Simulation summary

Hf3WCN3 (space group Amm2, no. 38) by DFT (PBEsol) -> calculated energy gap 0.00 eV